DFT results

mercury beryllium sulfide Hg₃Be₂S₅ (R3m) by r2SCAN meta-GGA -> conduction-band effective mass 0.11 m_e
lead zinc selenide Pb₂Zn₃Se₅ (R3m), 3 GPa by DFT (PBEsol) -> atomic volume 26.0 Å3/atom